trigonal ordered Ta₀.₅Nb₀.₅Se₀.₅S₀.₅Te (P3m1, trigonal)
functional: r²SCAN+D3(BJ)
density of states within about 0.4 eV of the Fermi level: 0.699 states/eV per atom

trigonal vanadium disilicide (P3₁12, trigonal)
functional: r²SCAN+SOC
density of states within about 0.4 eV of the Fermi level: 0.438 states/eV per atom

tetragonal Ru₃Nb (P4/mmm, tetragonal), Cu on the Ru site (site 2 of 2), 16.7% Cu-doped, under -1.6% (001) epitaxial strain
functional: PBEsol
density of states within about 0.4 eV of the Fermi level: 0.943 states/eV per atom

hexagonal WNbS₄ (P6̄m2, hexagonal), Ta on the Nb site, 1 out of 4
functional: PBE+D3(BJ)
density of states within about 0.4 eV of the Fermi level: 0.350 states/eV per atom

pyrite-type platinum diantimonide, neutral N interstitial, 24-site supercell
functional: rev-vdW-DF2
density of states within about 0.4 eV of the Fermi level: 0.254 states/eV per atom

orthorhombic palladium diselenide (Pbca, orthorhombic)
functional: r2SCAN
density of states within about 0.4 eV of the Fermi level: 0.549 states/eV per atom

orthorhombic ordered Ta₀.₅Nb₀.₅N (Pmm2, orthorhombic)
functional: AM05
density of states within about 0.4 eV of the Fermi level: 0.091 states/eV per atom

LiMg6MnO8 (P4/mmm), H substituting for O (next to 6 Mg), 1 in 16
functional: r2SCAN
density of states within about 0.4 eV of the Fermi level: 0.066 states/eV per atom
spin polarisation near the Fermi level: 100 %
net spin moment of the cell: 9 μB
largest spin moment on one atom: 3.725 μB

HfN (Immm)
functional: PBE
density of states within about 0.4 eV of the Fermi level: 0.293 states/eV per atom

PtTa₃S₈, freestanding sheet
functional: PBE
density of states within about 0.4 eV of the Fermi level: 0.535 states/eV per atom
highest zone-centre vibration of the computed cell: 339.8 cm⁻¹

Sn2S2SeTe (P3m1), As substituting for S (site 3 of 4), 1 in 12
functional: PBE+D3(BJ)
density of states within about 0.4 eV of the Fermi level: 0.265 states/eV per atom

PdNiSi2 (Pmn21)
functional: r2SCAN
density of states within about 0.4 eV of the Fermi level: 0.281 states/eV per atom

cubic rubidium hexabromoantimonate(IV) (Fm3̄m, cubic), neutral Br self-interstitial, 36-site supercell
functional: PBEsol
remark: doubtful
density of states within about 0.4 eV of the Fermi level: 0.232 states/eV per atom

half-Heusler FeTiSb
functional: PBEsol
density of states within about 0.4 eV of the Fermi level: 0.963 states/eV per atom
spin polarisation near the Fermi level: -57.83 %
largest spin moment on one atom: 1.109 μB

monoclinic ordered Sn₀.₁Ge₀.₉ (Cm, monoclinic), neutral O interstitial, 30-site supercell
functional: r2SCAN
density of states within about 0.4 eV of the Fermi level: 0.036 states/eV per atom

NaCu2 (Fd-3m), Pb substituting for Na, 1 in 8
functional: LDA
density of states within about 0.4 eV of the Fermi level: 0.321 states/eV per atom